DFT results

HISS run on tetragonal Y2ScAg (No. 123), (110) surface, film 7.4 angstroms in thickness finished: density of states within about 0.2 eV of the Fermi level = 1.115 states/eV per atom